Computed values

Compound	Symmetry	Functional	Result	expt.
monoclinic KSi3AsSe5	Cm, no. 8	DFT (r2SCAN)	net magnetic moment μ 0.00 μ_B/atom	-
rhombohedral Fe5LiO8	R-3m, no. 166	r²SCAN+U	largest local moment 3.95 Bohr magnetons; saturation magnetic polarisation Js 0.40 T; energy by which FM order is favored over the best competing order -258 meV per magnetic atom	Fe5LiO8 (P4332): saturation magnetisation 0.39 T (saturation)